With PBEsol, we obtain for triclinic Hg2STe (P1) (uniaxial [100] strain of +1.2%) a distance from Hg to its farthest first-shell neighbor of 3.135 angstrom and an average strain perpendicular to the loading direction of -0.286 %. Calculations on Hf3CdHg2Ga6 (C2/m) (at 3 GPa) with r²SCAN yield a distance from Hg to its farthest first-shell neighbor of 2.990 angstrom and a relative volume change of -2.567 %.